First-principles data

V_In close to the interface of Al2O3 and In-terminated InP(001), 9.4 Å into the InP from interface 2, the lower cation-terminated (001) face of InP against Al2O3, at a site bonded to 4 P
functional: HSE06
remark: one site in one model; shallow levels aren't counted; the defect moves or rebonds away from this site
lowest-energy charge state with the Fermi level at the InP valence band edge: 1 e
stable charge state at the CBM of InP: -3 e